Computed values

## Cu2Sb2S5, Sn dopant on a Sb site in a sheet, 1 of 8 replaced
PBEsol results
vacuum work function: 5.77 eV

## Rb2MnBr4 in I4/mmm, Se substituting for Br (next to 1 Mn), 1 in 16
HSE06 results
remark: doubtful: the run may have ended in a false, metastable or unconverged electronic or spin state
theoretical max. energy gap near EF: 2.386 eV
theoretical HOMO-LUMO gap: 1.456 eV

## SrPSe3 in P2_1/c, no. 14, (110) surface plane, 9.2 Å thin film
r2SCAN results
electron affinity (EA): 4.83 eV

## LaCuSe2 in P2_1/c, no. 14, P dopant on a Se site (5-fold site), 6.25% P doping
HSE06 results
theoretical max. energy gap near EF: 1.500 eV
theoretical HOMO-LUMO gap: 0.000 eV

## La3ZnIn2 in P4/mmm, no. 123, (110) surface plane, 10.6 Å thin film
r2SCAN+SOC results
remark: doubtful: it includes the strain energy of another functional's geometry
specific surface energy: 0.80 J/m²

## Cs2RbKCd4P4 in C2/m, no. 12
HSE06 results
avg. distance from K to its 12 NNs: 3.648 Å
avg. distance from Rb to its 12 NNs: 3.658 Å

## MnZn2WO6 in R3
PBEsol results
remark: not the ground state
theoretical HOMO-LUMO gap: 0.571 eV

## Ba2PtZn3Ga4 in P-4m2, no. 115, Ni dopant on a Pt site, 1 of 4 replaced
r2SCAN results
substitution energy: 1.42 eV

## Li3RhH4 in Cmcm, no. 63
PBEsol+DMFT results
largest local d moment surviving at long times in the paramagnet: 0.031 Bohr magnetons
largest instantaneous d-shell magnetic moment: 0.948 Bohr magnetons

## TiIr2Ga in P4/mmm, no. 123, Sn dopant on a Ga site, 1 of 8 replaced
r2SCAN-L results
N(E) within ~0.4 eV of EF: 0.586 states/eV per atom

## MgLa2Zn3Al4 in C222, no. 21, Sn dopant on an Al site (site 1 of 3), 1 of 12 replaced
WC results
remark: doubtful: it includes the strain energy of another functional's geometry
substitution energy: 0.06 eV

## CrRu2 in C2/m, no. 12, (001) surface plane, 18.1 Å thin film
LDA results
N(E) within ~0.2 eV of EF: 1.102 states/eV per atom
DOS spin polarization near EF: 5.07 %
largest on-site spin moment: 1.595 Bohr magnetons